First-principles data

[r2SCAN] RbIrF6 in P-1: volume per atom = 16 Å³/atom
[r2SCAN] Ba₃Rh₄Cu₂ intermetallic in C2/m, monoclinic: volume per atom = 23 Å³/atom
[r2SCAN+rVV10] Ca3Y3MnSe8 in R-3m: volume per atom = 26 Å³/atom
[r2SCAN] MnPd₆Ag intermetallic in P4/mmm, tetragonal: volume per atom = 15 Å³/atom